Computed values

PBEsol+D3(BJ) run on orthorhombic Na₄Ag₂PSb (Amm2, #38), neutral Sb vacancy (VSb), 32-atom supercell, elemental reference states (remark: doubtful: it includes the strain energy of another functional's geometry) finished: formation energy = 2.72 eV
LDA+U run on rhombohedral Tl₂Cr₂PbO₈ (R3̄m, #166), neutral Cr-on-Tl antisite (CrTl), simulation box of 26 atoms finished: net magnetic moment of the simulation cell (spin only) = 4.999 μB, largest atomic spin magnetic moment = 2.992 μB
hybrid DFT (HSE06) run on orthorhombic Ti₃AlC (Cmcm, #63), N-for-C substitution (NC), site fraction 1/6 (remark: doubtful: it includes the strain energy of another functional's geometry) finished: energy of substitution = -1.90 eV
BEEF-vdW run on tetragonal FeIr₂Rh (I4̄m2, #119), (1 0 0) surface plane, 3.8 Å thick film finished: electron work function = 4.89 eV
r2SCAN+D3(BJ)-ATM run on rhombohedral WMoS₃Te (R3m, #160), neutral Te-on-Mo antisite (TeMo), 54-atom supercell, elemental reference states finished: formation energy = 5.40 eV
DFT (LDA) run on tetragonal CoPt₂Ni (I4/mmm, #139) finished: net magnetic moment μ = 0.78 Bohr magnetons per atom
DFT-PBEsol run on BaPdS₂, film with its surfaces parallel to the (110) planes, t ≈ 11 Å, outermost Ba atoms replaced with Ca finished: conduction band minimum below the vacuum level = 3.77 eV
WC run on triclinic copper(II) tantalate (CuTa₂O₆) (P1̄, #2) finished: net magnetic moment μ = 0.00 Bohr magnetons per atom
hybrid DFT (HSE06) run on cubic LaCrF₆ (Fm3̄m, #225) finished: unit cell dimension a = 8.469 angstrom, calculated density = 3.334 g/cm3, mean nearest-neighbour (NN) spacing = 1.960 angstrom, shortest nearest-neighbor distance = 1.908 angstrom
hybrid DFT (HSE06) run on orthorhombic Zr₂TiGeO₈ (Cmmm, #65), (0 1 0) surface plane, 10.0 Å thick film finished: mean nearest-neighbour (NN) spacing = 1.925 angstrom, geometric slab thickness excluding atomic radii = 9.061 angstrom, shortest nearest-neighbor distance = 1.805 angstrom
HSE12s run on Mg₂Pd₄Sn₃, film with its surfaces parallel to the (001) planes, ~9 Å thick ({0001} of the parent hexagonal lattice), outermost Sn replaced by Pb finished: density of states N(E) averaged over approximately EF ± 0.2 eV = 0.354 states/eV per atom
DFT-PBEsol run on Eu2ZnIn3 (Cm) finished: density of states N(E) averaged over approximately EF ± 0.4 eV = 2.374 states/eV per atom, near-EF spin polarization = 84.40 %, largest atomic spin magnetic moment = 6.835 μB, enthalpy of mixing ΔH_mix from the Imma end members EuIn₂ and EuZn₂ = -16.72 meV/atom
DFT (LDA) run on Na3ScF6 (P21/c), (001) surface, 16.2 Å film finished: computed band-gap energy = 6.29 eV
r2SCAN+D3(BJ) run on InSb3STe5 (Cm), sheet, 1 layer (remark: doubtful) finished: conduction band minimum below the vacuum level = 4.57 eV
DFT (r2SCAN) run on tetragonal BaZn₂Ga₆ (P4/mmm, #123), Ge-for-Ga substitution (GeGa) (10-fold site), site fraction 1/24 finished: density of states N(E) averaged over approximately EF ± 0.4 eV = 0.320 states/eV per atom
PET-MAD-S 1.6 (machine-learned potential) run on monoclinic Ca₃Zn₈In₃ (C2/m, #12), Cd-for-In substitution (CdIn) (8-fold site), site fraction 1/6 finished: energy of substitution = 0.17 eV
optB86b-vdW run on D024 TiPt₃, (0001) surface plane, 4.5 Å thick film finished: density of states N(E) averaged over approximately EF ± 0.2 eV = 1.230 states/eV per atom
SG4 run on tetragonal Mg₅S₄Se (I4/mmm, #139) finished: min. optical phonon freq. at Γ (imag. as negative) = 75.27 cm^-1, average ε∞ = 5.789, orientationally averaged refractive index in the long-wavelength limit = 2.406, signed birefringence (nε − nω) = -0.007
PET-OMat-S (machine-learned potential) run on trigonal Li₂UN₂ (P3̄m1, #164), neutral U vacancy (VU), 30-atom supercell, elemental reference states finished: formation energy = 0.52 eV
rVV10 run on monoclinic MgV₂Cl₆ (C2/m, #12), two-dimensional (2D) nanosheet, number of layers: 1 (remark: not the ground state) finished: valence band maximum below the vacuum level = 4.89 eV
hybrid DFT (HSE06) run on tetragonal La₂Zn₅Al₃ (P4̄m2, #115), neutral C interstitial (Cᵢ), 30-atom supercell, elemental reference states (remark: doubtful: it includes the strain energy of another functional's geometry) finished: formation energy = 1.58 eV
hybrid DFT (HSE06) run on BaMg2Au (Cmcm), (001) surface, 16.8 Å film finished: density of states N(E) averaged over approximately EF ± 0.2 eV = 0.459 states/eV per atom
PET-OMat-S (machine-learned potential) run on rhombohedral PtNiO₂ (R3̄m, #166), (112̄0) surface plane, 5.7 Å thick film (remark: not the ground state) finished: surface energy γ = 1.14 J/m²
DFT-PBEsol run on Al2TaNbO8 (Cm), neutral O vacancy (site 2 of 8), 36-atom cell finished: computed largest gap near EF = 2.376 eV, computed energy gap between occupied and unoccupied states = 1.278 eV
DFT-PBEsol run on In3As2Sb (Cmc21), (110) surface, 8.6 Å film finished: surface energy γ = 0.42 J/m²
MACE-MPA-0 (machine-learned potential) run on Y4ZnGa3 (Pmm2), Li substituting for Ga (site 3 of 3), 1 in 12 finished: energy of substitution = 1.69 eV
BEEF-vdW run on U2Co3Si (P63/mmc), Ni substituting for Co, 16.7% Ni (remark: doubtful) finished: net magnetic moment of the simulation cell (spin only) = 4.692 μB, largest atomic spin magnetic moment = 1.392 μB
HISS run on α-tungsten diphosphide, Ta-for-W substitution (TaW), site fraction 1/12 finished: density of states N(E) averaged over approximately EF ± 0.4 eV = 0.214 states/eV per atom
HISS+SOC run on trigonal Ag₂TeI₆ (P3̄1m, #162), two-dimensional (2D) nanosheet, number of layers: 1 finished: valence band maximum below the vacuum level = 6.63 eV
HISS run on orthorhombic Ba₂CaF₆ (Immm, #71), (0 1 0) surface plane, 8.9 Å thick film finished: computed band-gap energy = 5.16 eV
hybrid DFT (HSE06) run on orthorhombic lanthanum cuprate (La₂CuO₄) (Cmce, #64), Cd-for-La substitution (CdLa), site fraction 1/8 finished: energy of substitution = 6.81 eV
DFT-PBEsol run on orthorhombic Ti₃IrO (Cmcm, #63), Mn-for-Ir substitution (MnIr), site fraction 1/6 finished: energy of substitution = 1.22 eV